Calculated properties

Q: What does PBEsol give for Zn3SeTe2 (space group P3m1)?
A: The mean electron mass is 0.09 m_e.

Q: What does PBE give for Pb₂HfTiO₆ (space group P4/mmm) (remark: doubtful)?
A: The mean electron mass is 0.79 m_e.

Task: estimate the LDA result for HgZn₅Te₆ (space group Cm) (-2% biaxial strain in the (100) plane).
Answer: mean electron mass 0.06 m_e

Task: estimate the WC result for HfSiC₂ (space group P3m1).
Answer: mean electron mass 0.69 m_e

Q: What does revTPSS give for ordered MgS₀.₆Se₀.₄ (space group I-4m2)?
A: The mean electron mass is 0.24 m_e.

Q: What does LDA give for Pb₂TiSnO₆ (space group P4/mmm)?
A: The mean electron mass is 0.28 m_e.

Q: What does optB88-vdW give for CuC5N3H4S (space group P21) (+1% biaxial strain in the (001) plane)?
A: The mean electron mass is 5.19 m_e.

Task: estimate the PBEsol result for K₄PtPdC₄ (space group P-3m1).
Answer: mean electron mass 0.31 m_e

Task: estimate the PBEsol result for YSc₂In₂N₅ (space group R3m).
Answer: mean electron mass 0.35 m_e

Q: What does PBE give for ordered Si₀.₆₂₅Ge₀.₃₇₅ (space group P-43m) (-1.2% biaxial strain in the (111) plane)?
A: The mean electron mass is 0.32 m_e.

Q: What does PBE give for ordered Rb₀.₆Na₀.₄Br (space group I4/mmm) (at 2 GPa)?
A: The mean electron mass is 0.37 m_e.

Q: What does GFN1-xTB (tight binding) give for TiO₂-II (-3% uniaxial strain along [010]) (remark: doubtful)?
A: The mean electron mass is 3.12 m_e.
Experimentally, unstrained TiO2 (anatase, I41/amd) has an electron mass of 1 m_e (smallest effective mass, slightly oxygen-deficient).

Q: What does r2SCAN give for 33R-SiC (+3% uniaxial strain along [11-20]) (remark: doubtful: the result may have an error that comes from the set-up or the analysis)?
A: The mean electron mass is 0.45 m_e.
In experiments on unstrained SiC (phase not stated), the electron mass is 0.6 m_e (mean value).

Task: estimate the PBEsol result for Ca₃AsPO₈ (space group R3m) (+3% uniaxial strain along [11-20]).
Answer: mean electron mass 0.51 m_e

Q: What does PBE give for Si2CN4 (space group Aea2) (-2% biaxial strain in the (001) plane)?
A: The mean electron mass is 0.91 m_e.

Task: estimate the LDA result for ZnSn₃O₄ (space group P4mm).
Answer: mean electron mass 0.53 m_e

Q: What does rev-vdW-DF2 give for ZrSnS₃Se (space group P3m1) (+0.75% biaxial strain in the (0001) plane)?
A: The mean electron mass is 0.58 m_e.

Q: What does rVV10 give for Sn2Ge2SSe3 (space group Pm) (+1.5% biaxial strain in the (001) plane)?
A: The mean electron mass is 0.32 m_e.

Task: estimate the PBEsol result for CdBeSSe (space group R3m).
Answer: mean electron mass 0.15 m_e

Q: What does PBEsol give for BaSnTi2O6 (space group Pmm2) (remark: doubtful)?
A: The mean electron mass is 0.80 m_e.

Q: What does PBEsol give for Ga₄TeSe₂S (space group Cm) (+2.4% biaxial strain in the (001) plane, other dimensions held)?
A: The mean electron mass is 0.19 m_e.

Q: What does TASK give for 1T-SnSe2 (space group P-3m1) (+3.6% shear strain between [1-100] and [0001]) (remark: doubtful)?
A: The mean electron mass is 0.37 m_e.
Experimentally, unstrained SnSe2 (trigonal, P-3m1) has an electron mass of 2.9 m_e (density-of-states).

Q: What does LDA give for In5Ga3Te3Se5 (space group Cm) (-3% uniaxial strain along [010])?
A: The mean electron mass is 0.06 m_e.

Q: What does PBE give for MgZn5O6 (space group P3m1) (+2% biaxial strain in the (0001) plane, other dimensions held)?
A: The mean electron mass is 0.17 m_e.